Compound & Space group & Case & Functional & Remark & Result \\
\hline
ordered SrZr$_{0.5}$Ti$_{0.5}$O$_{3}$ & P4/mmm & - & TPSS & doubtful & harmonic average of the effective mass of holes over crystal directions 1.385 m0 \\
FeAsS & P2$_{1}$/c & - & PBE & doubtful & harmonic average of the effective mass of holes over crystal directions 1.770 m0 \\
ordered LaI$_{1.5}$Br$_{1.5}$ & P$\bar{6}$ & (11$\bar{2}$0) in-plane biaxial strain of -3% & LDA & - & harmonic average of the effective mass of holes over crystal directions 0.626 m0 \\
CdCl$_{2}$ & R$\bar{3}$m & - & GLLB-SC & doubtful & harmonic average of the effective mass of holes over crystal directions 1.755 m0 \\
B3P2As & Imm2 & - & r2SCAN & - & harmonic average of the effective mass of holes over crystal directions 0.261 m0 \\
BiSb$_{5}$Se$_{9}$ & - & 2D sheet, in-plane uniaxial ε = +2.4%, ⊥ shortest lattice translation & LAK & doubtful & harmonic average of the effective mass of holes over crystal directions 0.588 m0 \\
Sn3GeSe8 & P2/m & - & r2SCAN & - & harmonic average of the effective mass of holes over crystal directions 0.599 m0 \\
Te$_{2}$Ta$_{2}$O$_{9}$ & Fdd2 & - & PBEsol & doubtful & harmonic average of the effective mass of holes over crystal directions 1.419 m0 \\
ordered SrZr$_{0.5}$Hf$_{0.5}$O$_{3}$ & P4/mmm & at a pressure of 4 GPa & PBEsol & doubtful & harmonic average of the effective mass of holes over crystal directions 1.201 m0 \\
ordered PbHf$_{0.5}$Ti$_{0.5}$O$_{3}$ & P4mm & - & PBE+U & - & harmonic average of the effective mass of holes over crystal directions 0.553 m0; energy difference ΔE with respect to the Amm2 phase -4.37 meV per atom \\
ScB$_{4}$N$_{5}$ & R3m & - & PBEsol & - & harmonic average of the effective mass of holes over crystal directions 0.749 m0 \\
tetragonal LaOCl & - & (100) in-plane biaxial strain of +1.5% & LAK & doubtful & harmonic average of the effective mass of holes over crystal directions 1.460 m0 \\